Hf4CN2 (space group I4/mmm), neutral carbon vacancy, 35-site supercell, all Δμ = 0 relative to the elemental phases / r2SCAN / formation energy E_f: 2.57 eV